Simulation summary

[HSE06 on r²SCAN geometries] amorphous InGaZnO4, O atom (of a hydroxyl; neighbours Zn at 2.01 Å (which has 4 O), Zn at 2.02 Å (5 O), In at 2.17 Å (6 O); H at 1.002 Å; 1.0 Å from the defect) at an O vacancy holding two H (charge +2; as one H on metal and a hydroxyl; the missing O was bonded to 1 In, 1 Ga and 1 Zn; nearest metals Ga at 1.8 Å, In at 2.4 Å, Zn at 2.5 Å, Zn at 3.0 Å and Ga at 3.6 Å) (remark: such values missed their lab check; a learned potential made the glass): NQCC C_Q for ¹⁷O = -4.52 MHz, η_Q = 0.30
[LAK on r²SCAN geometries] In2O3 in the amorphous phase, O atom (bonded to 3 In; 3.27 Å from the defect) at interstitial H (charge -1; as H on metal; nearest metals In at 1.7 Å, In at 2.0 Å, In at 3.0 Å, In at 3.1 Å and In at 3.1 Å) (remark: such values missed their lab check; a learned potential made the glass; usually not the lowest form at this charge; includes a lasting rearrangement of the glass): NQCC C_Q for ¹⁷O = 3.36 MHz
[r²SCAN with semicore states] amorphous In-Ga-Zn-O (In:Ga:Zn = 3:1:2), O atom (bonded to 3 In and 1 Zn at 1.93 to 2.21 Å), defect-free, quenched sample 3 (remark: such values missed their lab check; a learned potential made the glass): NQCC C_Q for ¹⁷O = 2.52 MHz
[LAK on r²SCAN geometries] amorphous In-Ga-Zn-O (In:Ga:Zn = 1:3:2), O atom (bonded to 2 Ga and 1 Zn; 3.41 Å from the defect) at an O vacancy holding one H (charge -1; as H on metal; the missing O was bonded to 2 Ga and 1 Zn; nearest metals Zn at 1.2 Å, Ga at 1.8 Å, Ga at 2.2 Å, Zn at 3.1 Å and Zn at 3.6 Å) (remark: such values missed their lab check; a learned potential made the glass; metals trap two of the electrons, and in HSE06 such forms are almost never as stable as charge +1; includes a lasting rearrangement of the glass): NQCC C_Q for ¹⁷O = 4.62 MHz